{"compound": "MgZnS2", "space_group": "P-4m2", "system": "Sb substituting for Zn, 1 in 8", "method": "r²SCAN+D3(BJ)", "total spin moment ms of the cell [μB]": 1, "max. atomic spin moment ms [μB]": 0.301}
{"compound": "RbSbS2", "space_group": "P-1, #2", "system": "Pb_Sb center (site 2 of 2), x_Pb = 12.5%", "method": "LDA", "theoretical largest energy gap near the Fermi level [eV]": 1.251, "theoretical E_LUMO − E_HOMO [eV]": 0.171}
{"compound": "KGa3", "space_group": "F222", "system": "neutral Ga vacancy (4-fold site), 24-atom cell, K-rich", "method": "LDA", "formation enthalpy [eV]": 0.99}
{"compound": "Cd4ZnSTe4", "space_group": "R3m, #160", "method": "HSE06", "theoretical largest energy gap near the Fermi level [eV]": 1.171, "theoretical E_LUMO − E_HOMO [eV]": 1.171}
{"compound": "In4Bi3Sb", "space_group": "P-43m, #215", "method": "GAM", "average volume per atom [Å³/atom]": 42.5}
{"compound": "LaIrSbO6", "space_group": "P312", "system": "neutral O vacancy, 27-atom cell", "method": "r²SCAN+D3(BJ)", "D(E) averaged from about 0.4 eV below to about 0.4 eV above EF [states/eV per atom]": 0.250, "near-EF spin polarization [%]": -59.70, "total spin moment ms of the cell [μB]": 3, "max. atomic spin moment ms [μB]": 0.567}
{"compound": "InGa2Al2Sb5", "space_group": "Cm, #8", "method": "HISS", "remark": "doubtful", "electron effective mass m* [m0]": 0.17}
{"compound": "HfV3Ga2N2", "space_group": "P3m1, #156", "system": "neutral vanadium antisite on the hafnium site, relative to the pure elements, supercell of 32 atoms", "method": "LAK", "remark": "doubtful: it includes the strain energy of another functional's geometry", "formation enthalpy [eV]": 0.08}
{"compound": "Ta2WVS8", "space_group": "P-6m2", "method": "r²SCAN", "remark": "doubtful", "D(E) averaged from about 0.4 eV below to about 0.4 eV above EF [states/eV per atom]": 0.329}
{"compound": "LaBSiO5", "space_group": "P3_1, #144", "system": "He_i× center, relative to the pure elements, supercell of 24 atoms", "method": "SevenNet-l3i5 (machine-learned potential)", "formation enthalpy [eV]": 0.96}
{"compound": "HgZn4SeTe4", "space_group": "Cm, #8", "system": "(010) surface, 8.6 Å slab", "method": "HSE06", "theoretical minimum direct band gap [eV]": 2.328}
{"compound": "Zr3AlN", "space_group": "Cmcm, #63", "system": "Sc_Zr center (15-fold site), 1 of 18 replaced", "method": "SOGGA", "D(E) averaged from about 0.4 eV below to about 0.4 eV above EF [states/eV per atom]": 0.617}
{"compound": "HfSn2GeO8", "space_group": "Cmmm, #65", "system": "(010) surface, 10.0 Å slab", "method": "PBEsol", "theoretical VBM–CBM gap [eV]": 1.26}
{"compound": "Sc3ZrO", "space_group": "Cm", "method": "HSE06", "D(E) averaged from about 0.4 eV below to about 0.4 eV above EF [states/eV per atom]": 0.744}
{"compound": "Ga5AlN3As3", "space_group": "P31m", "method": "SCAN", "theoretical VBM–CBM gap [eV]": 0.00}
{"compound": "SnWO5", "space_group": "C2, #5", "system": "Bi_Sn center, 1 of 4 replaced", "method": "rSCAN", "total spin moment ms of the cell [μB]": 0.909, "max. atomic spin moment ms [μB]": 0.220}
{"compound": "Nb6MoSn", "space_group": "Pm-3", "system": "As substituting for Sn, 1 in 4", "method": "HSE06", "D(E) averaged from about 0.4 eV below to about 0.4 eV above EF [states/eV per atom]": 0.556}
{"compound": "Pt2Te3Se", "space_group": "Pmc2_1, #26", "method": "MS1", "remark": "doubtful: it includes the strain energy of another functional's geometry", "E_form [eV atom⁻¹]": -0.39}
{"compound": "ZnMoO4", "space_group": "P2/c, #13", "system": "Si_Mo center, 1 of 4 replaced", "method": "HSE06", "a-axis length [Å]": 4.669, "b-axis lattice constant [Å]": 5.724, "cell length c [Å]": 4.839, "avg. dopant–NN distance (4 neighbors) [Å]": 1.765, "relative change in volume per atom [%]": -2.177}
{"compound": "InAl2AsSb2", "space_group": "Imm2, #44", "system": "(010) surface, 19.4 Å slab", "method": "HSE06", "theoretical VBM–CBM gap [eV]": 1.22}
{"compound": "Sr2TaN3", "space_group": "C2/c", "method": "HSE06", "theoretical largest energy gap near the Fermi level [eV]": 3.530, "theoretical E_LUMO − E_HOMO [eV]": 3.530}
{"compound": "Ni4AgCu4Sn3", "space_group": "Cm", "system": "Ga substituting for Sn (next to 2 Ag, 6 Cu and 4 Ni), 1 in 9", "method": "PBEsol", "substitutional energy [eV]": -0.40}
{"compound": "Pd7WAl16", "space_group": "Fmmm", "system": "close pair", "method": "PBEsol", "D(E) averaged from about 0.4 eV below to about 0.4 eV above EF [states/eV per atom]": 0.389}
{"compound": "Zr3N2", "space_group": "R3m, #160", "method": "HSE06", "D(E) averaged from about 0.4 eV below to about 0.4 eV above EF [states/eV per atom]": 0.523}